Calculated properties

r2SCAN gives the (113) surface of Fe3Pt4Ga [P4/mmm] a surface energy γ of 1.71 J m-2.
r2SCAN predicts that the (20-21) surface of HfZr3 [P6/mmm] has a surface energy γ of 1.91 J m-2.
r2SCAN predicts that the (100) surface of quadruple perovskite SmCu3Mn4O12 [Im-3] has a surface energy γ of 1.54 J m-2.
r2SCAN predicts that the (-111) surface of Cd15Be8RuO24 [P1] (remark: may be polar) has a surface energy γ of 0.86 J m-2.